According to r2SCAN+rVV10, orthorhombic La2YSe4 in Cmcm has an average Bader volume per La atom of 22.7 Å3, an average Bader volume per Y atom of 16.8 Å3 and an average Bader volume per Se atom of 35.1 Å3.
At the DFT (r2SCAN) level, tetragonal YMg4Pd15 in P4/mmm shows an average Bader volume per Y atom of 12.9 Å3, an average Bader volume per Mg atom of 5.4 Å3 and an average Bader volume per Pd atom of 18.5 Å3.
According to r2SCAN+rVV10, KCd3Cl7·4H2O in P21/m has an average Bader volume per K atom of 20.3 Å3, an average Bader volume per Cd atom of 15.6 Å3, an average Bader volume per O atom of 18.3 Å3, an average Bader volume per H atom of 2.1 Å3 and an average Bader volume per Cl atom of 29.6 Å3.
According to r2SCAN+rVV10, rhombohedral Sr2Ni2Zn in R-3m has an average Bader volume per Sr atom of 36.8 Å3, an average Bader volume per Ni atom of 20.7 Å3 and an average Bader volume per Zn atom of 18.6 Å3.